Crystal & Symmetry & Case & Theory & Result \\
\hline
MnP-type palladium monosilicide & #62 & -3% biaxial strain in the (001) plane, other dimensions held & DFT-r2SCAN & lowest zone-center optical phonon frequency (negative if imaginary) 106.0 cm⁻¹ \\
AgAlTe2 & P3m1 & - & r²SCAN+D3(BJ) & formation energy from the elements -0.28 eV/atom \\
TeN₂ & #227 & - & DFT (LDA) & lowest zone-center optical phonon frequency (negative if imaginary) -237.6 cm⁻¹ \\
MoSi2-type Au2Al & I4/mmm & +1.6% uniaxial strain along [110], other dimensions held & OFR2 & DOS within ~0.2 eV of E_F 0.243 states/eV per atom; Fermi-surface average of v_F 11.57 10⁵ m/s; elastic strain energy 2.333 meV/atom; applied uniaxial stress (σ > 0 for tension) 2.783 GPa \\